DFT results

harmonic transition-state theory on optB88-vdW//rev-vdW-DF2 run on dissociation of adsorbed cyclo[C(CHCHO)CHCHCHCH] into cyclo[C(CHCO)CHCHCHCH]* and H* on Rh(100) (remark: the same calculation in rev-vdW-DF2 missed its lab check on barriers) finished: log₁₀ of the forward rate constant kf (s⁻¹) at 200 °C = 7.8, log₁₀ of the forward rate constant kf (s⁻¹) at 300 °C = 8.8, log₁₀ of the forward rate constant kf (s⁻¹) at 400 °C = 9.4, 300 °C reverse rate constant per site at unit coverages, log10(k/s⁻¹) = 7.6, log10 γ at 300 °C, γ = reaction probability per gas-surface collision = 0.0
optB88-vdW//rev-vdW-DF2 run on elementary step CCHCHCHC* → CCHCHCC* + H* over Al/Ir-terminated IrAl(110) with 15.6 Al adatoms per nm², slab area 1.02 × 10⁻¹⁴ cm² per cell (remark: the same calculation in rev-vdW-DF2 missed its lab check on clean surfaces' barriers; the surface itself rearranges) finished: activation energy (Ea) relative to the adsorbed reactant state = 1.95 eV, reverse reaction barrier with respect to separately adsorbed products = 1.24 eV, change in transition-state energy from the clean surface, with both energies relative to the gas = -0.09 eV
DFT-r2SCAN run on ScAl (Pm-3m, cubic), vacancy-mediated iron diffusion, substitutional on the Sc site, paired with a Sc vacancy, chemical potentials limited by the elemental phases or spontaneous vacancy formation, competing compounds neglected (remark: this method missed its lab check; may not be converged with the cell's size; diffusion in real samples may be far faster) finished: activation energy of diffusion with equilibrium vacancies, Sc-rich = 2.50 eV, activation energy of diffusion with equilibrium vacancies, Al-rich = 1.51 eV
PBEsol on HSE06 geometries run on θ-Al2O3, V_{O}–Ga_{Al} pair, charge -1, spin 1/2, on the Al site with 4 O at a mean 1.77 Å and the O site with 3 Al at a mean 1.79 Å, about C1 symmetry, nucleus: O with 3 Al at 1.75 to 1.86 Å, 3.37 Å from the atom with the most spin finished: Fermi contact hyperfine coupling a_iso of ¹⁷O = -41.4 MHz, anisotropic part b of the ¹⁷O hyperfine interaction (A∥ = a_iso + 2b) = -2.01 MHz, nuclear quadrupole coupling constant of ¹⁷O = 3.89 MHz, spin density integrated over the atom's Voronoi cell = 0.023 electrons
r²SCAN+rVV10//rev-vdW-DF2 run on surface reaction SiFN(CH3)2_ads → N(CH3)2_ads + SiF_ads at the Si/Ti-terminated (0001) surface of Ti5Si3 (remark: the same calculation in rev-vdW-DF2 missed its lab check; run without spin, with rev-vdW-DF2's change with spin added; the program warned about an electronic state) finished: activation energy (Ea) relative to the adsorbed reactant state = 1.55 eV
LAK on r²SCAN geometries run on amorphous In-Ga-Zn-O (In:Ga:Zn = 2:3:1), H atom (neighbours In at 1.72 Å (which has 3 O), Ga at 2.01 Å (3 O); nearest O at 2.48 and 2.67 Å) at an O vacancy holding two H (charge 0; as two H on metals; the missing O was bonded to 2 In and 1 Ga; nearest metals Ga at 1.8 Å, In at 2.1 Å, In at 2.5 Å, Ga at 3.0 Å and Zn at 3.0 Å) (remark: such values missed their lab check, which had only other elements; a learned potential made the glass) finished: ²H quadrupolar coupling constant (C_Q) = 0.081 MHz, EFG asymmetry parameter η = 0.10
r²SCAN+rVV10 run on substrate-free GeO2 film (tetragonal rutile, P42/mnm) with (101) orientation and 6 layers of cations, (2×1) surface cell of 46 Å², 5 HF adsorbed per side (remark: not checked against measurements; some molecules are loosely bound and turn easily; sensitive to the arrangement of H) finished: mean cation Bader charge QB in cation layer 1 from the higher-vacuum-level side = 2.64 e, mean cation Bader charge QB in cation layer 2 from the higher-vacuum-level side = 2.59 e, mean cation Bader charge QB in cation layer 3 from the higher-vacuum-level side = 2.59 e, mean cation Bader charge QB in cation layer 4 from the higher-vacuum-level side = 2.59 e, mean cation Bader charge QB in cation layer 5 from the higher-vacuum-level side = 2.59 e, mean cation Bader charge QB in cation layer 6 from the higher-vacuum-level side = 2.65 e
DFT-HSE06 run on 4H-SiC (P6_3mc, hexagonal), Ti_{Si}–S_{C} pair, 4H polytype, charge +1, spin 1/2, on the quasi-cubic site of C and the quasi-cubic site of Si, about Cs symmetry, nucleus: Si with 4 C at 1.83 to 1.91 Å, 3.23 Å from the atom with the most spin, mean of 2 alike (remark: not fully relaxed) finished: spin density integrated over the atom's Voronoi cell = 0.005 electrons, integrated s spin density inside the atomic PAW sphere = 0.001 electrons, integrated p spin density inside the atomic PAW sphere = 0.002 electrons
r²SCAN molecular dynamics run on Si-CH3-capped amorphous SiO2 with 4.1 groups per nm², one impact of a neutral 35 eV Ar atom, perpendicular incidence, impact site 0.1 Å from the centre of the largest hollow among the top atoms, path missing O (1.7 Å below the top) by 1.83 Å and O (2.5 Å below the top) by 1.53 Å, slab temperature 0 K, depth origin at the host's highest atom, increasing downward (remark: the total energy wasn't well conserved; one trajectory, not a mean; a learned potential made the glass) finished: projectile KE after 1 fs = 35.03 eV, projectile KE after 6 fs = 34.96 eV, projectile KE after 11 fs = 34.63 eV, projectile KE after 16 fs = 33.71 eV, projectile KE after 21.1 fs = 31.62 eV, projectile KE after 26.3 fs = 28.12 eV
r²SCAN with HSE06 band edges run on MgZn7Se8 (F-43m, cubic), Sc_{Zn} defect, ordered-alloy cell, site 4b, Se coordination number 4, mean interatomic distance to these Se atoms 2.47 Å (remark: a further charge may be stable; this method missed its lab check) finished: most positive thermodynamically stable charge state = 1 e, lowest stable charge state = 0.00 e
DFT-HSE06 run on GaAs, Cr_{Ga} defect, charge -1, spin 2, about Cs symmetry, nucleus: As with 3 Ga at 2.41 to 2.44 Å and 1 Cr at 2.48 Å, 2.48 Å from the atom with the most spin (remark: the isotropic part lacks core polarization; in a test radical the isotropic part was over 25% off the all-electron value) finished: A_iso(⁷⁵As) = -38.9 MHz, ⁷⁵As dipolar hyperfine coupling A_dip (A∥ = A_iso + 2A_dip) = -6.09 MHz
r²SCAN+rVV10 run on GaF3(01-12) (6-fold coordinated site), ligand transfer F* + TiCl4 → Cl* + TiFCl3, which hands Cl to a top Ga atom (originally bonded to 6 F), periodic surface cell, 2.01 nm² in area finished: length of the newly formed Cl-Ga bond in the product = 2.29 Å